First-principles data

## Zr4NbCN4 (R3m), neutral N vacancy (site 2 of 4), 30-atom cell, from the pure elements
HSE06 results
remark: doubtful: it includes the strain energy of another functional's geometry
ΔEf: 3.24 eV

## intermetallic Mg₂FeCo₃ (R3̄m), Ga substituting for Co, 1 out of 12
HISS results
remark: doubtful: the result may owe much to the strain of another method's geometry
D(E) averaged from about 0.4 eV below to about 0.4 eV above EF: 0.247 states/eV per atom
spin polarisation of the electronic states near the Fermi level: -3.54 %
M_tot per cell: 30.26 Bohr magnetons
largest single-site spin moment (m_max): 3.080 Bohr magnetons